Within r2SCAN+rVV10, the reaction HCl(g) → Cl* + H* (dissociative adsorption; Cl goes to the In adatom and H to the In rest atom) at an adatom and the nearest rest atom (bare In and bare In) on clean InN(0001)-2×2 with In adatoms (1.30 nm² cell) (remark: this method missed its lab check on barriers; a barrierless path may exist; its electronic state is in doubt; the path was followed in a higher electronic state) is found to have a reverse barrier of 1.70 eV.

Within DD-RSH-CAM, Ni(i) in rhombohedral yttrium oxide fluoride (remark: a lower state may be missing; less sure for a partly filled d or f shell; the host's gap may be too wide; this method missed its lab check) is found to have a (2+/+) double donor level above the valence band of 4.77 eV, a (2+/+) double donor level below the conduction band of 3.75 eV, a (+/-) transition level above the valence band of 7.15 eV and a (+/-) transition level below the conduction band of 1.38 eV.

the Al(C2H5)2(acac)* → Al(C2H5)2* + acac* step on the Al-terminated (100) facet of NiAl (acac: acetylacetonate) was studied in r2SCAN+rVV10//rev-vdW-DF2 (remark: this method puts whole depositions too far uphill), where its reaction energy for separately adsorbed reactants and products equals 0.30 eV.

An ordered monolayer of the phosphonic acid C12H11O3P (R-PO(OH)2 → RPO3H* + ½ H2, R = biphenyl-4-yl) on Au(111) (clean surface) (coverage 3.92 molecules nm⁻², 2 per surface cell) was studied in optB88-vdW on rev-vdW-DF2 geometries (remark: this kind of calculation missed its lab check; such changes were mostly too negative; noisy by about 0.05 eV; without the herringbone reconstruction), where its ΔΦ equals -0.87 eV.

Ta on Zr's site next to interstitial O in monoclinic ZrO2 (P21/c) (charge 0, spin 1/2, about C1 symmetry, nucleus: O with 1 O at 2.03 Å and 3 Zr at 2.10 to 2.21 Å, 2.03 Å from the atom with the most spin) was studied in DFT-HSE06 (remark: this charge is never the stable one), where its smallest-magnitude principal value of the ¹⁷O hyperfine tensor equals 14.9 MHz, its principal component of A(¹⁷O) with the second-largest magnitude equals 15.7 MHz, its principal component of A(¹⁷O) with the largest absolute value equals -187 MHz and its core correction A_1c to the ¹⁷O Fermi-contact hyperfine coupling equals 58.9 MHz.

Within DFT-r2SCAN, an In atom (bonded to 4 O; to 5 O without the defect; 2.29 Å from the defect) at an O vacancy (charge 0; the missing O was bonded to 2 In and 1 Ga; nearest metals In at 1.4 Å, In at 2.3 Å, Ga at 2.4 Å, In at 3.1 Å and Zn at 3.2 Å) in amorphous InGaZnO4 (cooled at 3 K/ps) (remark: such values missed their lab check, which had only other elements; a learned potential made the glass) is found to have a ¹¹⁵In NMR quadrupolar coupling parameter C_Q of -183 MHz and a quadrupole asymmetry parameter η of 0.66.

C(Si)-Si(C) in 4H-carborundum (most stable configuration of each charge state) was studied in DFT-HSE06 (remark: not checked against measurements), where its lowest principal elastic dipole moment at charge 0 (positive sign: defect expands the lattice) equals 5.8 eV, its P_2 (q = 0), elastic dipole tensor eigenvalue with P_1 ≤ P_2 ≤ P_3 (positive for expansion) equals 6.3 eV and its P_1 in the 0 charge state (elastic dipole principal values ordered P_1 ≥ P_2 ≥ P_3, positive for dilatation of the crystal) equals 7.1 eV.

The reaction O-H* + O-SiH3* → (O)2SiH2* + H2 (later ligand exchange; following O-H* + SiH3(NiPr2) → O-SiH3* + HNiPr2; the grafted Si is bonded to one O of the surface) on Si(100)-(2×1) fully terminated by H–Si–Si–OH dimers, all oriented the same way along the row (A_cell = 1.18 nm²) was studied in r2SCAN+rVV10 (remark: may be largely strain), where its change in zero-point energy on reaction to the separated products equals -0.18 eV.